Calculated properties

With hybrid DFT (HSE06), we obtain for Pt2CoW (space group I4/mmm, no. 139) (remark: doubtful: it includes the strain energy of another functional's geometry) an E_form of -0.24 eV/atom.

Calculations on hydrogen incorporated on the oxygen sublattice in SnLa3O2 (space group I4/mmm, no. 139) (1 in 10) with DFT (r2SCAN) yield a DOS within ~0.4 eV of EF of 0.459 states/eV per atom.

With hybrid DFT (HSE06), we obtain for ZnMg2O3 (space group Cmmm, no. 65) a theoretical VBM–CBM gap of 4.07 eV.

Calculations on the (100) surface of CdHg4Te5 (space group I-4m2) (4.6 Å film) with DFT (r2SCAN) yield an ionisation energy of 5.29 eV.

Calculations on a sheet of Sb3AsS6 (space group Pmc21) (1 layer) with HSE06+D3(BJ) (remark: doubtful: it includes the strain energy of another functional's geometry) yield an E_form of -0.14 eV/atom.

With PET-OMAD-S (machine-learned potential), we obtain for AlIrLa (space group Pnma, no. 62) a compression modulus of 101 GPa.

With DFT (r2SCAN), we obtain for AgPt2PdO6 (space group Cmmm, no. 65) a DOS within ~0.4 eV of EF of 0.343 states/eV per atom and an energy of mixing ΔE_mix (reference states: Pt3AgO6 and Pd3AgO6, both in space group Cmmm) of -28.02 meV per atom.

Calculations on a sheet of Sb2SSeTe (space group Cm) (1 layer) with rVV10 yield an E_form of -0.15 eV/atom.

Calculations on a neutral Mn-on-Sc antisite in Sc2MnS4 (space group Fd-3m) (28-atom cell, from the pure elements) with MS0 (remark: not the ground state; doubtful: it includes the strain energy of another functional's geometry) yield a ΔEf of 3.85 eV.

With hybrid DFT (HSE06), we obtain for the (100) surface of LaRhPdP2 (space group P4/nmm) (4.2 Å film) a theoretical VBM–CBM gap of 0.00 eV.

Calculations on MgBeSi2As2P2 (space group C2) with hybrid DFT (HSE06) yield a theoretical VBM–CBM gap of 1.72 eV.

Calculations on PbCdK2O4 (space group P2/m, no. 10) with DFT (r2SCAN) yield a unit-cell edge length a of 5.908 Å, a lattice constant b of 3.434 Å, a c-axis lattice parameter of 6.414 Å, a mass density of 6.185 g/cm^3, an average nearest-neighbor distance of 2.350 Å and an interaxial angle β in the conventional cell of 107.7 deg.